Q: What does LAK on r2SCAN geometries give for Ga-site-doped InGaZnO₄ (R3m, W/(W + Ga) = 4 at.%, N_W = 4.9×10²⁰ cm⁻³) (Ga and Zn in separate layers, periodic neutral dopants, undoped r2SCAN lattice, site symmetry 3m, no SOC) (remark: not checked against measurements; another form is close in energy, and other methods may prefer it)?
A: The average energy above E_V of the second-lowest majority-spin W d-derived level in the CB is 3.73 eV, the lower band edge of the next-to-lowest majority-spin W d level inside the conduction band, above E_V is 3.63 eV, the second-lowest majority-spin W d CB-level top, E − E_VBM is 3.86 eV, the filling of the second-lowest majority-channel W d resonance in the conduction band is 0.0 % and the W site projection of the second-lowest spin-majority W d-derived conduction-band state is 57 %.